{"formula": "GaN", "sg": "P63mc", "case": "In on Ga's site at the threading screw (c-type) dislocation, Burgers vector [0001], line along [0001], lowest core structure found, one defect per 10.4 Å of line", "xc": "HSE06 on r²SCAN geometries", "remark": "not checked against measurements", "equilibrium charge state q at the dislocation core for E_F = E_VBM + E_g/2 [e]": 0.00, "ground-state charge of the defect in bulk material away from the dislocation, E_F at the middle of the band gap [e]": 0.00}
{"formula": "extra Ca atom in hydrogenated amorphous silicon carbide (SiC:H) with 42% H", "case": "E_F at midgap", "xc": "r²SCAN+rVV10 on r²SCAN geometries", "remark": "not checked against measurements; the glass is a bond-switching model; no lower charge was tried", "charge state with the lowest formation energy [e]": 0.00}